Calculated properties

Q: What does HSE06 ΔSCF give for a Si atom (bonded to 3 Si at 2.28 to 2.35 Å; 0.0 Å from the defect's centre; 1.2 Å into the Si from the interface) at a Si dangling bond (backed by three Si, a centre of the Pb family) (charge -1; 1.2 Å into the Si from the interface) in a stack of SiO2 film on the Si(001) substrate in model 2 (remark: atoms' shifts narrowly missed their lab check; one small model of the interface; the frozen core made Si's shifts 12% too large in test molecules)?
A: The core-level Si 2p binding-energy shift (relative to the same atom without the defect) is -1.52 eV.